Calculated properties

monoclinic CoCl₂·4H₂O [P2₁/c] by r²SCAN+U+rVV10 → electron occupation of the 3p subshell per chlorine atom 5.6, chlorine 3p band centre (filled states only, valence band top at zero) -1.42 eV
rhombohedral K₃GdBr₃Cl₃ [R3] by r²SCAN+rVV10 → distance to the convex hull 46 meV per atom, atomization energy per atom 3.79 eV atom⁻¹, theoretical density 2.99 g/cc